Calculations on tetragonal Zr3Te2 in I4/mmm with r2SCAN+rVV10 yield a spin polarisation of the current, negative for the minority spin of 0.00 %, a root-mean-square Fermi velocity of 4.81 10⁵ m/s, a lowest plasma frequency of any direction of 1.17 eV, a resistivity times mean free path of 27.5 10⁻¹⁶ Ω m², a resistivity times mean free path, along the best axis of 19.4 10⁻¹⁶ Ω m² and a resistivity times mean free path, along the worst axis of 171.6 10⁻¹⁶ Ω m².

With r2SCAN+U, we obtain for Ba3SrY8Cu4O20 in Pm a volume of 13.6 Å³/atom.